Calculated properties

Compound & Method & Remark & Hole barrier from the lower sheet into the upper [eV] \\
\hline
vertical MoSeS/MoSTe heterostructure of monolayers & r²SCAN+rVV10 with HSE06 band edges & this method failed a lab check: barrier for holes & 1.44 \\
PtTeS on Mo0.5W0.5Se2 & r²SCAN+rVV10 with HSE06 band edges & unreliable, as it has next to no gap; this method failed a lab check: barrier for holes & 0.899 \\
vertical SiH/ZrSe2 heterostructure of monolayers & r²SCAN+rVV10 with HSE06 band edges & this method failed a lab check: barrier for holes & -0.462 \\
PdS2 on HfS2 & r²SCAN+rVV10 with HSE06 band edges & this method failed a lab check: barrier for holes & -0.636 \\
vertical PtSTe/WS2 heterostructure of monolayers & r²SCAN+rVV10 with HSE06 band edges & this method failed a lab check: barrier for holes & -0.805 \\
MoSeS on MoSSe & r²SCAN+rVV10 with HSE06 band edges & this method failed a lab check: barrier for holes & 0.677 \\
vertical HfNCl/SnS2 heterostructure of monolayers & r²SCAN+rVV10 with HSE06 band edges & this method failed a lab check: barrier for holes & 0.0885 \\
PtTeSe on WTe2 & r²SCAN+rVV10 with HSE06 band edges & this method failed a lab check: barrier for holes & 0.680 \\
vertical ZrS2/HfS2 heterostructure of monolayers & r²SCAN+rVV10 with HSE06 band edges & this method failed a lab check: barrier for holes & 0.107 \\
vertical WSSe/PtSSe heterostructure of monolayers & r²SCAN+rVV10 with HSE06 band edges & this method failed a lab check: barrier for holes & -0.744 \\
vertical MoTe2/HfNCl heterostructure of monolayers & r²SCAN+rVV10 with HSE06 band edges & this method failed a lab check: barrier for holes & -2.45 \\
vertical MoSeS/HgI2 heterostructure of monolayers & r²SCAN+rVV10 with HSE06 band edges & this method failed a lab check: barrier for holes & -0.149 \\